First-principles data

evGW0@r2SCAN run on Zn4As5P3 in P1 finished: median energy of optical transitions = 5.194 eV